First-principles data

BaBiSe3 (P-1, no. 2), neutral interstitial Ba, 30-atom supercell, elemental reference states by r2SCAN+rVV10 (remark: doubtful: it includes the strain energy of another functional's geometry) → defect formation energy -1.4 eV
Hf2WIrO8 (Cmm2), (010) surface, 10.2 Å film by r2SCAN → mean nearest-neighbor separation 1.973 Å, height difference between the highest and lowest nuclei in the film 9.329 Å, shortest interatomic distance 1.800 Å
CaMg2CdTe3Se (Immm) by r2SCAN (remark: doubtful) → hole effective mass m_h* harmonically averaged over directions 0.931 m_0
AgAu2In (I-4m2, no. 119), (100) slab, t_film = 10.2 Å by HSE06 (remark: doubtful) → DOS near E_F (about ±0.2 eV) 0.253 states/eV per atom
AuNi5Te8 (I-4m2, no. 119), Ni-site Co (4-fold site), 1 out of 10 by MS1 → DOS near E_F (about ±0.4 eV) 0.585 states/eV per atom
Ac4Ag2Cu2O4S3Se (Fmm2, no. 42) by HSE06 → average bond length from Ag to its 6 closest atoms 2.748 Å
CuIrS2 (R-3m), (11-20) surface, 14.3 Å film by rev-vdW-DF2 → E_vac − E_CBM 5.1 eV
CaLaO4 (Cm, no. 8) by HLE17 → DOS near E_F (about ±0.2 eV) 1.192 states/eV per atom
GeSiZr4 (P4/mcc, no. 124) by PBEsol → DOS near E_F (about ±0.4 eV) 0.579 states/eV per atom, G_H 89.82 GPa, aggregate Young's modulus Y (VRH) 219.5 GPa, stiffness matrix element C11 227.8 GPa, stiffness matrix element C12 75.71 GPa, stiffness matrix element C13 83.81 GPa
AuCoIn3 (P3m1, no. 156), (11-20) slab, t_film = 6.7 Å by BEEF-vdW (remark: doubtful: it includes the strain energy of another functional's geometry) → specific surface energy 0.7 J/m2
H6HfK2 (P-62m, no. 189), (10-10) slab, t_film = 5.4 Å by WC → calculated lowest direct band-gap energy E_dir 3.067 eV
N2PU2 (P-3m1, no. 164), (11-20) slab, t_film = 5.6 Å by LDA → net magnetization 0.5 Bohr magnetons per atom
Ba2CaCu2O6Zn (P4/mmm, no. 123), (101) slab, t_film = 3.7 Å by r2SCAN → DOS near E_F (about ±0.2 eV) 0.458 states/eV per atom
Ga4Al3P3As4 (R3m), Ge substituting for Ga (site 1 of 4), 8.33% Ge by r2SCAN → a 3.950 Å, length of lattice vector c 67.89 Å, ⟨d⟩ from the doped site to its 4 NNs 2.491 Å, change in cell volume per atom 0.462 %
CdMg2Te4Zn (R3m, no. 160), (11-20) slab, t_film = 4.5 Å by PBEsol → ionization potential (IP) 5.7 eV
fluorite-type CoSi2 (Fm-3m, no. 225), Si-site W, 1 out of 16 by SCAN+rVV10 → DOS near E_F (about ±0.4 eV) 0.336 states/eV per atom
Au3Pt (Pmm2, no. 25), Au-site Ni (site 1 of 3), 1 out of 24 by PBEsol → DOS near E_F (about ±0.4 eV) 0.569 states/eV per atom
Ni2Mo3O8 (P63mc), Fe substituting for Ni (4-fold site), 1 in 4 by OFR2 (remark: doubtful: a label or description may not fit the structure that was computed) → substitution energy E_sub -0.9 eV
FeIn2S4 (I-42m, no. 121) by r2SCAN (remark: doubtful: it includes the strain energy of another functional's geometry) → ΔH_f -0.7 eV/atom
defect chalcopyrite CdAl2S4 (I-4), neutral Cd vacancy, 35-atom cell by PBEsol → total spin magnetic moment of the cell 2 μ_B, highest spin moment of any atom 0.229 μ_B
AgCr4MnSe8 (I-4m2, no. 119), Se-site Cl (next to 3 Cr and 1 Mn), 1 out of 16 by PBEsol → DOS near E_F (about ±0.4 eV) 0.224 states/eV per atom, spin polarization P close to the Fermi level 89.30 %, total spin magnetic moment of the cell 33 μ_B, highest spin moment of any atom 4.170 μ_B
Cr2O4Ti (Fddd, no. 70) by MGGAC → highest spin moment of any atom 3.561 μ_B
InO4V-I, vanadium-site Hf (site 1 of 2), 1 out of 4 by HSE06 (remark: doubtful: two programs disagree under PBEsol) → substitution energy E_sub 0.3 eV
NbPt3 (I4/mmm, no. 139), neutral B interstitial defect, supercell size: 36 atoms by BEEF-vdW → DOS near E_F (about ±0.4 eV) 0.575 states/eV per atom
As3In7P4 (Cm, no. 8) by GFN1-xTB (tight binding) → bulk modulus 61 GPa
NiPt2Y3 (P2_1/m, no. 11), neutral antisite Pt on the Ni sublattice, 24-atom supercell, elemental reference states by r2SCAN → defect formation energy -1.9 eV
Zr3CoSi2 (Pnma) by GAM (remark: doubtful: it includes the strain energy of another functional's geometry) → ΔH_f -0.8 eV/atom
Ca4H7F (P-43m) by r2SCAN → hole effective mass m_h* harmonically averaged over directions 0.404 m_0, median energy of optical excitations 7.146 eV, mixing energy relative to CaF2 and CaH2 in the Fm-3m structure 0.017 meV atom⁻¹
stannite Cu2ZnGeS4 (I-42m), Ti substituting for Ge, 1 in 4 by HSEsol → calculated widest gap in the density of states around E_F 1.719 eV, calculated occupied-unoccupied gap 1.719 eV; vs experiment: undoped Cu2ZnGeS4 (stannite, I-42m): band gap 2.25 eV (300 K, direct)
Nb, substitutional La, 1 out of 32 by HSE06 → DOS near E_F (about ±0.4 eV) 1.139 states/eV per atom
BiCa2O6Sb (R3, no. 146), Bi-site Pb, 1 out of 4 by r2SCAN+rVV10 (remark: doubtful: it includes the strain energy of another functional's geometry) → substitution energy E_sub 0.9 eV
Cr8Co (I4/mmm), (100) surface, 8.4 Å film by PBEsol (remark: doubtful) → DOS near E_F (about ±0.2 eV) 1.126 states/eV per atom, spin polarization P close to the Fermi level -2.53 %, highest spin moment of any atom 2.313 μ_B